compound, system, functional, remark, defect level (+1/0) above the valence band edge of monolayer WS2 [eV], defect level (+1/-1) above the valence band edge of monolayer WS2 [eV]
near-interfacial H_i defect in the a-HfO2/single-layer WS2 heterostructure, "6.0 Å into the amorphous HfO2 from interface 1, bonded to 1 O at charge +1, bonded to 2 Hf at charge -1", TASK, one site in one model; one charge is only metastable; not converged with the cell's size; its depth differs with its charge; the same calculation in HSE06 missed its lab check, 4.71, 2.71